Computed values

AlI$_2$(ads) → AlI(ads) + I(ads) on Al-terminated NiAl(100) | harmonic transition-state theory on RPBE//rev-vdW-DF2 | log10 of the backward rate constant in site⁻¹ s⁻¹ at 300 °C and unit coverages 5.5
amorphous InGaZnO4 with 6.9 OH per nm², C atom (in a molecule with no bond to the surface; bonded to O and Co; one of 2 alike) of intact adsorbed CoCp(CO)2, coverage 0.86 per nm² | PBEsol ΔSCF on r²SCAN+rVV10 geometries (remark: not checked against measurements; one small patch, and a learned potential made the glass; the surface is metastable, as it has a lower form; less sure, as electrons probably drifted into a level that the hole pulls down) | core-level C 1s binding-energy shift (relative to C bonded to O and Co in gaseous CoCp(CO)2) -0.45 eV
a single Mo adatom on two layers of pseudomorphic Pd on Cu(100) | DFT (PBEsol) (remark: the same calculation in r2SCAN+rVV10 missed its lab check on metal adatoms; the adatom is partly embedded, or the surface buckles under it; probably depends on the cell's size; functionals disagree on its spin; the added element's arrangement is assumed) | E$_b$ of the adatom relative to the free atom (negative = bound) -6.865 eV
amorphous Ga-Zn oxide (Ga:Zn = 1:1), Zn atom (bonded to 4 O; 2.62 Å from the defect) at interstitial H (charge +1; as a hydroxyl; nearest metals Zn at 2.4 Å, Zn at 2.4 Å, Zn at 2.6 Å, Ga at 2.7 Å and Zn at 2.7 Å) | r2SCAN meta-GGA (remark: not checked against measurements; a learned potential made the glass; includes a lasting rearrangement of the glass; without the cell's charged background, about 0.2 eV higher per unit of positive charge; with the core hole its sign may differ) | initial-state chemical shift of the Zn 1s binding energy from its mean in the defect-free film -0.49 eV | initial-state contribution to the Zn 1s binding energy shift, referenced to the same atom with no defect present -0.12 eV
Ge(111) with a single hydrogen atom chemisorbed on each first-layer germanium atom, etch step (*Ge)SiBr3 + HF(g) + H2O(g) → *GeH + H2O(g) + SiBr3F(g) (HF breaking the last Si-Ge back bond, with H2O as the proton's relay), 1.25 nm² cell | RPBE//r²SCAN+rVV10 (remark: not checked against measurements) | total adsorption energy of the two co-adsorbed reactants (negative for exothermic adsorption) -0.26 eV | ΣE(isolated products) − ΣE(isolated reactants) -1.25 eV | reaction energy from separated reactants to adsorbed products -1.02 eV | desorption energy E$_{des}$ of both gas-phase products -0.23 eV
β-silicon nitride, Sc substitutional on Si, charge 0, spin 1/2, about Cs symmetry, nucleus: Si with 4 N at 1.71 to 1.74 Å, 1.74 Å from the atom with the most spin, the lower in isotropic coupling's size of 2 such | r²SCAN on HSE06 geometries | N↑ − N↓ in the atom's Voronoi cell 0.001 electrons
hydroxyl-terminated monoclinic HfO$_2$ (-111) (terminal OH: 2.3 nm⁻², bridging OH: 2.3 nm⁻², H$_2$O: 2.3 nm⁻²), N atom (in C6H18N3Sn; bonded to 2 C and Sn; accepting an H bond from O) of the adsorbed product of the step O-H* + Sn(NMe2)4 → O-Sn(NMe2)3* + HNMe2, coverage 0.76 per nm² | HSE06 ΔSCF on r²SCAN+rVV10 geometries (remark: not checked against measurements; the product may have lower forms) | N 1s core-level shift relative to N bonded to 2 C and Sn in gas-phase Sn(NMe2)4 -0.81 eV
bare tetragonal SrTiO3(001), SrO-ended, etch step COF2(g) → COF (on 1 O and 2 Sr) + F (on 3 Sr and 1 Ti), with the surface's Ti-O, Sr-O and Sr-O parted (COF2 breaking its C-F bond), 1.21 nm² cell | HSE06-D3(BJ)//r²SCAN+rVV10 (remark: not checked against measurements) | reaction energy relative to the separated reactants -3.94 eV
an O vacancy near the interface of nitrided SiO2 on 4H-SiC(11-20), 4.6 Å into the amorphous SiO2 from interface 1, at a site bonded to 2 Si | HISS (remark: one site in one model; shallow levels aren't counted) | stable charge state in the p-type limit (E$_F$ at the top of the 4H-SiC valence band) 2 e | stable charge state at the CBM of 4H-SiC 0.00 e
W-substituted rutile GeO$_2$ (P42/mnm) ([W] = 1.5×10²¹ cm⁻³, 4.17% of Ge sites), periodic array of neutral dopants, at the undoped r2SCAN lattice, site symmetry mmm, no spin-orbit coupling | HSE06 on r²SCAN geometries (remark: not checked against measurements; another form is close in energy, and other methods may prefer it) | magnetic moment per impurity atom 2 Bohr magnetons | magnetisation projected onto the W atom 1.55 Bohr magnetons | local magnetic moment on the neighbors of W 0.03 Bohr magnetons
gaseous SiF2(OSiMe3), name: difluoro(trimethylsiloxo)silicon | binary-encounter-Bethe (BEB) theory on G0W0 levels//ωB97X-D3(BJ) (remark: not checked against measurements) | total electron-impact ionization cross section at 10 eV 0.0301 Å² | total electron-impact ionization cross section at 12 eV 0.331 Å² | total electron-impact ionization cross section at 15 eV 1.49 Å² | total electron-impact ionization cross section at 20 eV 5.35 Å² | total electron-impact ionization cross section at 30 eV 11.5 Å² | total electron-impact ionization cross section at 50 eV 16.8 Å²
Ru(tmm)(CO)3 adsorbed on Ru(10-15) precovered with 8.9 CO per nm², 1.69 nm² cell, tmm: trimethylenemethane | RPBE//rev-vdW-DF2 (remark: the same calculation in rev-vdW-DF2 missed its lab check on clean surfaces; an adsorbed state may be short-lived; it may split as it lands) | change in adsorption energy relative to the clean surface (positive = weaker binding) 3.65 eV
cubic indium aluminum phosphide (InAl$_3$P$_4$) (space group P-43m), Re substitutional on Al, an ordered alloy | r²SCAN with HSE06 band edges | zero-phonon line for electron capture in charge state +1 1.39 eV | structural relaxation energy after a defect of charge +1 captures an electron 0.11 eV | spectral width of the emission at T = 300 K (e⁻ capture, initial q = +1) 0.18 eV
trigonal ditantalum nitride (space group P-3m1), random distribution of O on the N sublattice, 6.1 per 100 lattice sites, or 18% of the N sites, atoms at rest, averaged over directions | PBEsol + Kubo-Greenwood (remark: the extrapolation to zero broadening is over 20% unsure) | residual resistivity ρ$_0$ 20.1 micro-ohm cm | residual resistivity per unit defect concentration 3.3 μΩ cm per % of sites
SiH4 adsorbed on Si-terminated CoSi2(111) precovered with 2.7 (Cp) per nm², 1.49 nm² cell | RPBE//rev-vdW-DF2 (remark: the same calculation in rev-vdW-DF2 missed its lab check on clean surfaces; the search may have missed a lower arrangement of the layer) | E$_{ads}$ (negative if bound) 0.12 eV
gaseous TiCp2Cl, name: chlorobis(cyclopentadienyl)titanium | binary-encounter-Bethe (BEB) theory on G0W0 levels//ωB97X-D3(BJ) (remark: not checked against measurements) | total electron-impact ionization cross section at 8 eV 0.0598 Å² | total electron-impact ionization cross section at 10 eV 0.763 Å² | total electron-impact ionization cross section at 12 eV 2.66 Å² | total electron-impact ionization cross section at 15 eV 6.40 Å² | total electron-impact ionization cross section at 20 eV 13.2 Å² | total electron-impact ionization cross section at 30 eV 22.8 Å²